Computed values

Formula  Space group  Case  Functional  Remark  Result
otherwise H-covered Si(001)-2×1 with rebonded SB steps  -  reaction SiH2CH3* + H* → SiH2* + CH4(g) (elimination from an adsorbed fragment; the group's CH3 leaves with the other site's H) at two neighbouring rebonded atoms at a step's foot (Si-SiH2CH3 and Si-H), 4.73 nm² cell  transition-state theory on HSE06-D3(BJ)//r²SCAN+rVV10 with a ωB97M-V cluster correction  not checked against measurements  log10 of the rate constant of crossing the barrier in s⁻¹ (from the start of the path, 400 °C) -10.2; log10 of the rate constant of crossing the barrier in s⁻¹ (from the start of the path, 600 °C) -4.9; log10 of the rate constant of crossing the barrier in s⁻¹ (from the start of the path, 800 °C) -1.5; log10 of the rate constant of crossing the barrier in s⁻¹ (from the start of the path, 1000 °C) 0.8
wurtzite zinc oxide  -  Mn_Zn center, charge 0, spin 5/2, about C3v symmetry, nucleus: O with 4 Zn at 1.97 to 1.98 Å, 4.97 Å from the atom with the most spin, mean of 9 alike  DD-PBE0 on HSE06 geometries  -  isotropic ¹⁷O hyperfine coupling a -0.43 MHz; axial ¹⁷O hyperfine coupling b (A∥ = a + 2b) -0.11 MHz; quadrupole coupling eQVzz/h of ¹⁷O -0.11 MHz; net spin on the atom (in its Voronoi cell) 0.001 electrons
aminated monoclinic HfO2(001) with 3.8 bridging NH2 and 3.8 bridging OH per nm²  -  band of the Mo-O stretch of O bonded to Hf and Mo (mixed with the wag of NH2 bonded to two Hf; one mode per cell) at the reacting site after the step N-H* + MoO2Cl2 → N-MoO2Cl* + HCl, 1.1 nm² surface cell  r²SCAN+rVV10  such values missed their lab check in r2SCAN+rVV10; the product may have lower forms  harmonic wavenumber 797 cm-1
clean Mo(110)  -  band of the rock of CH3 bonded to three Mo (the higher in wavenumber of 2 such; one mode per cell) at the reacting site after the step OMe* → O* + CH3* (earlier: OMe is adsorbed alone), 1.1 nm² surface cell  r²SCAN+rVV10  not checked against measurements; the product may have lower forms  infrared intensity (per cell, field normal to the surface) 0.0 km/mol
amorphous indium gallium oxide with an atomic In:Ga ratio of 1:2  -  Ga atom (bonded to 4 O; 3.36 Å from the defect) at an O vacancy (charge 0; the missing O was bonded to 1 In and 2 Ga; nearest metals Ga at 1.7 Å, In at 1.8 Å, Ga at 2.4 Å, Ga at 3.4 Å and Ga at 3.4 Å)  LAK on r²SCAN geometries  such values missed their lab check; a learned potential made the glass; it may ionize in a larger cell  quadrupole coupling C_Q of ⁷¹Ga 32.2 MHz
reaction Ti(N(CH3)2)2Cl2* + H* → Ti(N(CH3)2)Cl2* + HN(CH3)2* on Si-terminated C54-TiSi2(111) precovered with 13.9 H per nm²  -  supercell area of 1.36 nm²  harmonic transition-state theory on r²SCAN+rVV10//rev-vdW-DF2  the same calculation in rev-vdW-DF2 missed its lab check on clean surfaces' barriers; the surface itself rearranges; the layer rearranges into a higher form than its reference, and a lower one may exist; may include a further rebuilding of the surface; the barrier may be too low, as DFT didn't follow the whole path; DFT didn't follow the whole path; may be too fast, as any rise to the separated fragments isn't counted  log10 of the forward rate constant in s⁻¹ (200 °C, per site at unit coverages) -2.9; log10 of the forward rate constant in s⁻¹ (300 °C, per site at unit coverages) -0.3; log10 of the forward rate constant in s⁻¹ (400 °C, per site at unit coverages) 1.5
monoclinic ZrO2  P21/c  Pb on Zr's site, charge -1, spin 1/2, about C1 symmetry, nucleus: O with 2 Zr at 1.99 to 2.10 Å and 1 Pb at 2.17 Å, 2.17 Å from the atom with the most spin  DD-PBE0 on HSE06 geometries  this charge is never the stable one  isotropic ¹⁷O hyperfine coupling a -58.8 MHz; axial ¹⁷O hyperfine coupling b (A∥ = a + 2b) -16.3 MHz; quadrupole coupling eQVzz/h of ¹⁷O -2.03 MHz; net spin on the atom (in its Voronoi cell) 0.099 electrons
amorphous gallium zinc oxide with an atomic Ga:Zn ratio of 5:1  -  O atom (bonded to 4 Ga; 3.18 Å from the defect) at interstitial H (charge +1; as a hydroxyl; nearest metals Ga at 2.3 Å, Ga at 2.4 Å, Ga at 2.7 Å, Ga at 2.9 Å and Ga at 3.1 Å)  r²SCAN  not checked against measurements; a learned potential made the glass; without the cell's charged background, about 0.2 eV higher per unit of positive charge; with the core hole its sign may differ  initial-state O 1s binding-energy shift (relative to its element's mean in the defect-free film) 0.88 eV; initial-state O 1s binding-energy shift (relative to the same atom without the defect) -0.03 eV
Ga2O3 (amorphous)  -  O atom (bonded to 3 Ga at 1.84 to 2.10 Å) (the higher in coupling of 2 such), sample 7, generated by quenching, no defect introduced  r²SCAN with semicore states  such values missed their lab check; a learned potential made the glass  quadrupole coupling C_Q of ¹⁷O 5.97 MHz
wurtzite GaN  P63mc  Li on Ga's site next to Si on Ga's site, charge -1, atom: Si with 4 N at 1.72 to 1.80 Å, part of the defect  r²SCAN  -  Bader charge of Si (ground state) 3.04 e
a-SiO2 carrying 1.4 free OH nm⁻²  -  ligand transfer O* + TaF5 → O-TaF4* + F*, which hands F to a top Si atom (originally bonded to 4 O), 1.45 nm² supercell  r²SCAN+rVV10  not checked against measurements; a higher saddle may lie on the way; a lower path may exist; one patch of a glass that a learned potential made; other bonds change too; the barrier may be largely the molecule's release from another site; the site is in a strained three-membered ring; the surface is metastable, as it has a lower form  reverse barrier 2.00 eV
a-In–Ga–Zn–O with cation ratio In:Ga:Zn = 2:1:1  -  O atom (neighbours Ga at 1.82 Å (which has 4 O), Zn at 2.08 Å (4 O), Zn at 2.09 Å (4 O), In at 2.26 Å (4 O); 2.1 Å from the defect) at an O vacancy (charge 0; the missing O was bonded to 1 In and 2 Ga; nearest metals In at 1.6 Å, Ga at 1.7 Å, Ga at 2.2 Å, Zn at 3.4 Å and Zn at 3.5 Å), spectral broadening 1 eV, measured ZnO peak used as the energy calibration standard  r²SCAN with a full core hole  such values missed their lab check; a learned potential made the glass  onset of the O K-edge absorption (where the cross-section reaches 0.25 Mb) 531.89 eV; centroid of the O K-edge absorption (over 528 to 548 eV) 538.83 eV; peak energy of the O K-edge absorption (1st of 4 peaks) 533.8 eV; peak energy of the O K-edge absorption (2nd of 4 peaks) 538.1 eV; peak energy of the O K-edge absorption (3rd of 4 peaks) 542.7 eV; peak energy of the O K-edge absorption (4th of 4 peaks) 546.7 eV
4H-silicon carbide  -  F_C-F_i, at the k site of C, total magnetic moment 0 μ_B for q = +2 and 1 μ_B for q = +1  DD-r²SCAN  -  transition level above valence band (+2/+1) 2.51 eV; transition level below conduction band (+2/+1) 1.00 eV
polar orthorhombic (Pca21) HfO2 with Sc on 6.25% of the cation sites and compensating vacancies on 1.56% of the O sites  -  (111) film at +3% biaxial strain, one quasi-random Hf30Sc2O63 cell, uniform polarization reversal through the tetragonal structure  r²SCAN  the same calculation in r2SCAN+rVV10 missed its lab check; the tetragonal structure is distorted; real films switch at far lower fields  intrinsic coercive field from the path's steepest slope (forward) 20.9 MV/cm; intrinsic coercive field from the path's steepest slope (backward) 20.1 MV/cm
gaseous silicon tetrabromide (SiBr4)  -  Br atom (bonded to Si; one of 4 alike), isolated molecular species  all-electron r²SCAN ΔSCF on r²SCAN+rVV10 geometries  -  core-level Br 3d5/2 binding-energy shift (relative to Br bonded to H in gaseous HBr) -0.77 eV
In2O3 (amorphous)  -  In atom (bonded to 5 O at 2.05 to 2.28 Å) (the higher in coupling of 2 such), sample 5, generated by quenching, no defect introduced  LAK on r²SCAN geometries  such values missed their lab check, which had only other elements; a learned potential made the glass  quadrupole coupling C_Q of ¹¹⁵In 145 MHz
reactant complex of the gas-phase protolysis Ni(EtCp)2 + HCOOH → Ni(EtCp)(HCOO) + EtCpH  -  triplet; EtCpH: 1-ethylcyclopentadiene  ωB97X-D3(BJ)  -  H-C distance (bond that the reaction forms) 2.21 Å; H-C Mayer bond order (bond that the reaction forms) 0.03
hydroxyl-terminated α-Al2O3(0001) (15.3 μ-OH/nm²)  -  band of the antisymmetric Ru-C stretch of CH bonded to two C and Ru (2 modes per cell) at the reacting site after the step O-H* + RuCp2 → O-Ru(C5H5)* + CpH, 1.4 nm² surface cell  GGA-PBEsol  such values missed their lab check in r2SCAN+rVV10; the product may have lower forms; less sure, as it couples to atoms that were held  harmonic wavenumber (intensity-weighted mean) 457 cm-1
MFM capacitor at 0 V (ferroelectric: Pca21 Hf0.5Zr0.5O2 (001), both electrodes: Si-terminated CoSi2 (001))  -  8 cation planes thick, ordered alloy, fluorite-type CoSi2 strained to fit the film, abrupt single-domain model, polarization counted from cubic fluorite, with 1/2 O added and 1/2 H added for each outermost cation at its top interface, at the bottom electrode  r²SCAN+rVV10  this method missed its lab check; the electrode is strained by up to 5.1%; an electrode reconstructed; electrons in the film probably pin an interface's barrier; includes any change in the interface's bonding  change in the electron barrier on polarization switching (pointing away from the electrode minus toward it) -0.20 eV
amorphous Ga-Zn oxide (Ga:Zn = 1:1)  -  Ga atom (bonded to 4 O at 1.82 to 1.89 Å), defect-free, quenched sample 5  r²SCAN with semicore states  such values missed their lab check; a learned potential made the glass  quadrupole coupling C_Q of ⁷¹Ga 15.8 MHz
bare Al(111)  -  gain peak (mostly the antisymmetric C-H stretch of CH3 bonded to N; the higher in wavenumber of 2 such) in the infrared difference spectrum (after less before, reacting groups only, field normal to the surface, 20 cm-1 line width) of the step SiMe3* → SiMe2* + Me* (earlier: SiMe3(NMe2) dissociates at its bond to NMe2), 1.1 nm² cell  r²SCAN+rVV10  not checked against measurements; the product may have lower forms  infrared intensity gained (per cell, as that of one line of the same height) 2.3 km/mol
rhombohedral lanthanum aluminate  R-3c  vacancy-mediated chlorine diffusion on the oxygen sublattice, path: the lowest for long-range travel, charge +3  HSE  rough, as the host's stress is far from linear; the pair may not be bound; a rival form or path lies close; an unconfirmed saddle; not checked against measurements  migration volume (positive if pressure raises the barrier) 2.3 Å³; slope of the migration barrier with tensile biaxial strain in the (001) plane -79 meV/%; slope of the migration barrier with tensile strain under uniaxial stress along [100] (minimum over orientations) -80 meV/%; slope of the migration barrier with tensile strain under uniaxial stress along [100] (maximum over orientations) 29 meV/%
tetragonal (P42/nmc) Hf0.5Zr0.5O2 with C on 3.12% of the anion sites and compensating vacancies on 3.12% of the O sites  -  stress-free, one quasi-random Hf16Zr16C2O60 cell  r²SCAN+rVV10  not checked against measurements  shortest edge of the pseudocubic cell 5.081 Å; middle edge of the pseudocubic cell 5.085 Å; longest edge of the pseudocubic cell 5.142 Å
free-standing (011) slab of polar orthorhombic (Pca21) Hf0.5Zr0.5O2 with 8 cation layers  -  adsorbed OH⁻/H⁺ pairs at 2 per 37 Å² (anion on the positive face, cation on the negative), alternately stacked Hf and Zr planes, polar direction parallel to c  r²SCAN on r²SCAN+rVV10 geometries  not checked against measurements; includes the effect of the field from its faces' net charge; the bare film is only metastable; it may have no barrier to the lower form; only metastable  energy change from the bare film (per pair of charges put on the faces, taking up H2O, negative if favorable) -1.683 eV
wurtzite AlN  P63mc  Ca on Al's site next to a vacancy of Al, net spin 2 μB at charge -2 and 1 μB at charge -3, in a metastable form at charge -2  HISS  the pair isn't bound at some charges; such barriers missed their lab check, and real ones can be far lower  Marcus capture barrier (electron capture at charge -2) 1.92 eV; Marcus capture barrier (hole capture at charge -3) 1.42 eV
amorphous gallium zinc oxide with an atomic Ga:Zn ratio of 1:2  -  O atom (bonded to 1 Ga and 3 Zn; 2.86 Å from the defect) at an O vacancy (charge 0; the missing O was bonded to 4 Zn; nearest metals Zn at 1.5 Å, Zn at 1.6 Å, Zn at 1.9 Å, Zn at 2.2 Å and Zn at 3.1 Å)  r²SCAN  not checked against measurements; a learned potential made the glass; with the core hole its sign may differ  initial-state O 1s binding-energy shift (relative to its element's mean in the defect-free film) 0.15 eV; initial-state O 1s binding-energy shift (relative to the same atom without the defect) 0.11 eV
a single Co adatom on Cu(111) with Mo in a quarter of its top layer  -  -  RPBE  not checked against measurements; functionals disagree on its spin; the added element's arrangement is assumed  hopping diffusion barrier in the easiest direction 0.477 eV; barrier for exchange with a surface atom 0.638 eV
P-4m2 GaAlAs2 with 3.4×10²⁰ Be atoms/cm³ occupying 3.12% of the Al positions  -  non-SOC calculation, ordered alloy host at its undoped r2SCAN lattice constants, periodic neutral impurity array  TASK on r²SCAN geometries  the same calculation in HSE06 missed its lab check  optical effective mass (undoped host with as many holes in rigid bands) 0.464 m_e; unscreened plasma energy (undoped host with as many holes in rigid bands) 1.01 eV
β-phase Si3N4 (10-10) surface functionalized with NH2 at 4.5 groups/nm² and NH at 4.5 groups/nm²  -  etch step (*N)3SiF + HF(g) + H2O(g) → (*N)2SiF2 + *NH + H2O(g) (HF breaking the Si-N back bond, with H2O as the proton's relay), cell area 1.32 nm²  r²SCAN+rVV10  -  zero-point correction to the reaction energy (from the separated reactants to the separated products) 0.12 eV
a-In–Ga–Zn–O with cation ratio In:Ga:Zn = 2:1:2  -  O atom (bonded to 2 In and 2 Zn; 3.15 Å from the defect) at an O vacancy with one H 2.3 Å away (charge -1; as H on metal; the missing O was bonded to 2 In and 1 Zn; the metals nearest to the vacant site are In at 1.6 Å, In at 1.8 Å, Zn at 2.3 Å, Zn at 2.8 Å and Zn at 3.3 Å)  HSE06 on r²SCAN geometries  such values missed their lab check; a learned potential made the glass; metals trap two of the electrons, and in HSE06 such forms are almost never as stable as charge +1  quadrupole coupling C_Q of ¹⁷O 4.39 MHz
Ge on Hf's site near the interface of monoclinic HfO2(001) on amorphous SiO2  -  0.5 Å into the monoclinic HfO2 from interface 2, at a site bonded to 7 O  r²SCAN  one site in one model; the same calculation in HSE06 missed its lab check  transition level above valence band of monoclinic HfO2 (0/-2) 3.35 eV
diamond (carbon)  -  As_C-C_i, q = +2, point group C1, approximately Cs  r²SCAN  -  bond length C-C (the shortest at the defect) 1.299 Å; net spin moment 1 μB